ScCa5S6 [P-3m1, trigonal]
functional: r2SCAN
mass density: 2.76 g/cc
energy above the lowest-energy combination of other phases: 27 meV atom⁻¹
cohesive energy per atom: 5.06 eV atom⁻¹
DOS at E_F: 0.15 per eV per atom

VMnCuO4 [Cmcm, orthorhombic]
functional: r2SCAN
mass density: 4.86 g/cc
energy above the lowest-energy combination of other phases: 33 meV atom⁻¹
cohesive energy per atom: 5.29 eV atom⁻¹

Hg3CdSe4 [Pmn21]
functional: r2SCAN+rVV10
mass density: 7.40 g/cc
energy above the lowest-energy combination of other phases: 25 meV atom⁻¹
cohesive energy per atom: 2.14 eV atom⁻¹
DOS at E_F: 0.00 per eV per atom

HfNiLa2O6 [P2_1/c, monoclinic]
functional: r2SCAN+U+rVV10
mass density: 7.84 g/cc
energy above the lowest-energy combination of other phases: 1 meV atom⁻¹

Hg2Cu3Pd2 [I4mm, tetragonal]
functional: r2SCAN
mass density: 12.77 g/cc
energy above the lowest-energy combination of other phases: 63 meV atom⁻¹
cohesive energy per atom: 3.04 eV atom⁻¹
DOS at E_F: 0.29 per eV per atom

NaLiAl3SbTe4 [P1]
functional: r2SCAN+rVV10
mass density: 3.97 g/cc
energy above the lowest-energy combination of other phases: 58 meV atom⁻¹
cohesive energy per atom: 3.32 eV atom⁻¹

Au4Li2Rb [P4/mmm, tetragonal]
functional: r2SCAN
mass density: 9.90 g/cc
energy above the lowest-energy combination of other phases: 47 meV atom⁻¹
cohesive energy per atom: 2.91 eV atom⁻¹
DOS at E_F: 0.22 per eV per atom

KCu4Sn2 [R-3m]
functional: r2SCAN+rVV10
mass density: 6.15 g/cc
energy above the lowest-energy combination of other phases: 60 meV atom⁻¹
cohesive energy per atom: 3.54 eV atom⁻¹
DOS at E_F: 0.25 per eV per atom

Al4Sb2Te3 [Imm2, orthorhombic]
functional: r2SCAN+rVV10
mass density: 4.39 g/cc
energy above the lowest-energy combination of other phases: 7 meV atom⁻¹
cohesive energy per atom: 3.51 eV atom⁻¹

Ti3Te2O12 [P-3, trigonal]
functional: r2SCAN
mass density: 4.54 g/cc
cohesive energy per atom: 5.21 eV atom⁻¹

SnGaLi [P6_3mc, hexagonal]
functional: r2SCAN
mass density: 5.17 g/cc
energy above the lowest-energy combination of other phases: 28 meV atom⁻¹
cohesive energy per atom: 2.83 eV atom⁻¹
DOS at E_F: 0.09 per eV per atom

W4C3O2 [R-3m, rhombohedral]
functional: r2SCAN
mass density: 13.52 g/cc
energy above the lowest-energy combination of other phases: 16 meV atom⁻¹
cohesive energy per atom: 7.51 eV atom⁻¹
DOS at E_F: 0.09 per eV per atom